{"compound": "VP", "space_group": "Cmcm", "method": "DFT-HSE06", "electronic density of states near the Fermi level (within about 0.2 eV) [states/eV per atom]": 0.308, "mean Fermi velocity ⟨vF⟩ [10⁵ m/s]": 3.627}
{"compound": "Ga4NP2Sb", "space_group": "P3m1", "system": "+2% uniaxial strain along [1-100], other dimensions held", "method": "DFT-PBEsol", "electronic density of states near the Fermi level (within about 0.2 eV) [states/eV per atom]": 0.128, "strain energy per atom [meV atom⁻¹]": 2.472, "uniaxial stress (tension positive) [GPa]": 2.058}
{"compound": "RhNiHg2", "space_group": "P4/mmm", "system": "on the lattice of RhNiZn2", "method": "DFT-r2SCAN", "electronic density of states near the Fermi level (within about 0.2 eV) [states/eV per atom]": 0.235, "mean Fermi velocity ⟨vF⟩ [10⁵ m/s]": 7.549, "largest local magnetic moment (spin contribution) [μB]": 0.000}
{"compound": "TiTa2Nb2", "space_group": "C2/m", "method": "DFT (LDA)", "electronic density of states near the Fermi level (within about 0.2 eV) [states/eV per atom]": 1.584}
{"compound": "ZrVCu2Ge4", "space_group": "P4mm", "method": "DFT-HSE06", "electronic density of states near the Fermi level (within about 0.2 eV) [states/eV per atom]": 0.141}
{"compound": "HfMoWC2", "space_group": "R3m", "system": "on the lattice of HfTiWC2", "method": "N12", "electronic density of states near the Fermi level (within about 0.2 eV) [states/eV per atom]": 0.680}
{"compound": "chromium monogermanide (CrGe)", "space_group": "P2_13", "system": "+0.5% biaxial strain in the (001) plane", "method": "DFT-PBEsol", "electronic density of states near the Fermi level (within about 0.2 eV) [states/eV per atom]": 0.970, "spin polarization around the Fermi energy [%]": 30.08, "largest local magnetic moment (spin contribution) [μB]": 0.768, "strain energy per atom [meV atom⁻¹]": 0.688, "mean in-plane normal stress in the tension-positive convention [GPa]": 1.674}
{"compound": "Rh2Pt", "space_group": "Immm", "method": "r²SCAN+D3(BJ)-ATM", "electronic density of states near the Fermi level (within about 0.2 eV) [states/eV per atom]": 1.540, "mean Fermi velocity ⟨vF⟩ [10⁵ m/s]": 4.145, "direction-averaged Drude plasma frequency [eV]": 8.963, "orientation-averaged ρλ product [10⁻¹⁶ Ω m²]": 3.447}